Computed values

formula; symmetry; case; theory; work function [eV]; experimental value
Cu2KSe2 (103); No. 139; -; PBE; 4.4; -
Pt5Sb2Si (211); No. 140; -; r2SCAN; 4.8; -
HfZr2 (311); No. 63; -; r2SCAN; 3.8; -
BaHg (111); No. 221; -; PBE; 2.6; -
lanthanum monosilicide (010); No. 63; -; r2SCAN; 2.2; -
BaCa2LaSi2; P4/nmm; (001) surface; PBE; 1.8; -
AlB2-type thorium disilicide (11-20); -; -; PBE; 3.7; -
MoSi2-type PdZr2 (110); No. 139; -; r²SCAN+rVV10; 3.9; -
CoGePr (001); No. 129; -; r2SCAN; 2.1; -
PPtRa (210); No. 198; -; r2SCAN; 2.6; -
KTh2C2Te2; C2/m; (112) surface; r²SCAN+rVV10; 3.3; -
As2CsIr2 (001); No. 139; -; r²SCAN+rVV10; 1.6; -
LaPt2Si2; P4/nmm; (201) surface; r2SCAN; 3.7; -
L12 Rh3Th (111); -; -; PBE; 3.9; -
Ba3Al2Si2H2; R-3m; (0001) surface; r²SCAN+rVV10; 2.5; -
AsBeNb4 (001); No. 124; -; r2SCAN; 4.6; -
diamond cubic elemental silicon (110); No. 227; -; r2SCAN; 5.2; work function 4.7 eV (single crystal, (110) face, clean reconstructed surface)
Ge2Hf2LiSc (111); No. 115; -; PBE; 4.0; -
CuNb2Ti2Zn (001); No. 51; -; r2SCAN; 4.5; -
silver subfluoride (Ag2F); No. 164; (01-11) surface; r²SCAN+rVV10; 4.7; -
LaAlSi; P-6m2; (11-20) surface; r2SCAN; 3.9; -
In3Zr (114); No. 139; -; r²SCAN+rVV10; 4.2; -
AuInSr (210); No. 62; -; r²SCAN+rVV10; 3.2; -
Au5Ba4Rb (010); No. 63; -; PBE; 1.5; -